Task: estimate the transition-state theory on rev-vdW-DF2//r²SCAN+rVV10 result for the reaction N-H* + SiH4 → N-SiH3* + H2 on amorphous Si3N4 with 4.3 NH2 and 4.3 NH per nm² (1.16 nm² cell, gas at 10 Pa) (remark: this method missed its lab check on sticking probabilities; its edge-sharing tetrahedra may be unusually reactive; one patch of a glass that a learned potential made; the saddle may be that of another motion; the slab has a lower form).
Answer: Arrhenius activation energy of the reaction from the adsorbed state (250 °C) 1.42 eV, log10 of the rate constant of the reaction from the adsorbed state in s⁻¹ (250 °C) -2.7, log10 of the reverse rate constant in s⁻¹ (250 °C) -8.4 and log10 of the reaction probability per collision (250 °C) -15.1

Q: What does transition-state theory on r²SCAN+rVV10 give for the reaction Ru(C6H6)(chd) → C12H13Ru* + H* (by C-H scission; Ru(C6H6)(chd) = (benzene)(1,3-cyclohexadiene)ruthenium) at a full inhibitor layer of bis(dimethylamino)dimethylsilane (bound by SiMe2(NMe2)2 → SiC6H17N2* + ½ H2; 1.9 per nm²), less one molecule per cell, on bare (0001) face of ruthenium (1.57 nm² periodic slab, gas held at 10 Pa) (remark: not checked against measurements; a higher saddle may lie on the way; with estimated vibrations)?
A: The Arrhenius activation energy of the reaction from the adsorbed state (250 °C) is 0.20 eV, the log10 of the prefactor of the reaction from the adsorbed state in s⁻¹ (250 °C) is 13.1, the log10 of the rate constant of the reaction from the adsorbed state in s⁻¹ (250 °C) is 11.2, the log10 of the reverse rate constant in s⁻¹ (250 °C) is 6.8 and the log10 of the reaction probability per collision (250 °C) is 0.0.

Q: What does transition-state theory on r²SCAN+rVV10 give for the reaction O-H* + MoO2Cl2 → O-MoO2Cl* + HCl at a full inhibitor layer of butanethiol (bound by BuSH + OH* → C4H9S* + H2O; 3.3 per nm²), less one molecule per cell, on amorphous HfO<sub>2</sub> with 6.7 OH/nm² (1.19 nm² periodic slab, gas held at 10 Pa) (remark: not checked against measurements; one patch of a glass that a learned potential made; with estimated vibrations)?
A: The Arrhenius activation energy of the reaction from the adsorbed state (400 °C) is 0.55 eV, the log10 of the prefactor of the reaction from the adsorbed state in s⁻¹ (400 °C) is 13.2, the log10 of the rate constant of the reaction from the adsorbed state in s⁻¹ (400 °C) is 9.1, the log10 of the reverse rate constant in s⁻¹ (400 °C) is 11.1, the Arrhenius activation energy of desorption of the gaseous product (400 °C) is 0.35 eV and the log10 of the prefactor of desorption of the gaseous product in s⁻¹ (400 °C) is 15.7.

Q: What does transition-state theory on rev-vdW-DF2//r²SCAN+rVV10 give for the reaction Mo(NMe2)4 → C8H23MoN4* + H* (by C-H scission; Mo(NMe2)4 = tetrakis(dimethylamido)molybdenum) at a full inhibitor layer of butanethiol (bound by BuSH → C4H9S* + ½ H2; 5.9 per nm²) on bare Mo(110) (1.54 nm² cell, gas at 10 Pa) (remark: not checked against measurements; a structure isn't fully relaxed; from a constrained structure, not a true saddle; its electronic state is in doubt; the inhibitors move aside, over an unknown barrier; with estimated vibrations)?
A: The Arrhenius activation energy of the reaction from the adsorbed state (250 °C) is 7.00 eV, the log10 of the rate constant of the reaction from the adsorbed state in s⁻¹ (250 °C) is -58.1 and the log10 of the reaction probability per collision (250 °C) is -73.8.

Q: What does transition-state theory on ωB97M-V//r²SCAN+rVV10 give for the reaction O-H* + MoO2Cl2 → O-MoO2Cl* + HCl at a full inhibitor layer of HCOOH (bound by HCOOH + OH* → CHO2* + H2O; 4.5 per nm²), less one molecule per cell, on amorphous Al<sub>2</sub>O<sub>3</sub> with 7.2 OH/nm² (1.11 nm² periodic slab, gas held at 10 Pa) (remark: not checked against measurements; an unconfirmed saddle; one patch of a glass that a learned potential made; the slab has a lower form; with estimated vibrations)?
A: The Arrhenius activation energy of the reaction from the adsorbed state (400 °C) is 1.21 eV, the log10 of the rate constant of the reaction from the adsorbed state in s⁻¹ (400 °C) is 4.2, the log10 of the reverse rate constant in s⁻¹ (400 °C) is 9.2 and the log10 of the reaction probability per collision (400 °C) is -7.7.

Task: estimate the transition-state theory on ωB97M-V//r²SCAN+rVV10 result for the reaction [C4H11O2Si]* + Mo(CO)6 → [C4H11O2Si]Mo(CO)5* + CO at a full inhibitor layer of butyltrihydroxysilane (bound by Si(nBu)(OH)3 + H* → SiC4H11O2* + H2O; 2.8 per nm²) on amorphous SiO2 with 4.1 OH per nm² (1.45 nm² cell, gas at 10 Pa) (remark: not checked against measurements; an unconfirmed saddle; one patch of a glass that a learned potential made; the slab has a lower form; with estimated vibrations).
Answer: Arrhenius activation energy of the reaction from the adsorbed state (250 °C) 1.35 eV, log10 of the rate constant of the reaction from the adsorbed state in s⁻¹ (250 °C) -0.7, log10 of the reverse rate constant in s⁻¹ (250 °C) 7.1 and log10 of the reaction probability per collision (250 °C) -11.2

Task: estimate the transition-state theory on rev-vdW-DF2//r²SCAN+rVV10 result for the reaction [C2H5O]* + HfCp2Me2 → Me* + [C2H5O]Hf(C5H5)2Me (HfCp2Me2 = bis(cyclopentadienyl)dimethylhafnium) at a full inhibitor layer of ethanol (bound by EtOH → C2H5O* + ½ H2; 6.7 per nm²), less one molecule per cell, on bare W(110) (1.48 nm² cell, gas at 10 Pa) (remark: not checked against measurements; a higher saddle may lie on the way; an inhibitor lifts off the surface, over an unknown barrier; from a constrained structure, not a true saddle; includes a rearrangement of the surface; the reference layer relaxed to a lower form; the top may be a constrained point on the way into the layer; with estimated vibrations).
Answer: Arrhenius activation energy of the reaction from the adsorbed state (250 °C) 2.18 eV, log10 of the rate constant of the reaction from the adsorbed state in s⁻¹ (250 °C) -11.0, log10 of the reverse rate constant in s⁻¹ (250 °C) -11.6 and log10 of the reaction probability per collision (250 °C) -24.5

Task: estimate the transition-state theory on rev-vdW-DF2//r²SCAN+rVV10 result for the reaction SiH(NMe2)3 → Si(NMe2)3* + H* (SiH(NMe2)3 = tris(dimethylamino)silane) on bare (111) face of copper (0.88 nm² periodic slab, gas held at 10 Pa) (remark: this method missed its lab check on sticking probabilities).
Answer: Arrhenius activation energy of the reaction from the adsorbed state (250 °C) 0.15 eV, log10 of the rate constant of the reaction from the adsorbed state in s⁻¹ (250 °C) 11.3, log10 of the reverse rate constant in s⁻¹ (250 °C) 9.1 and log10 of the reaction probability per collision (250 °C) -1.2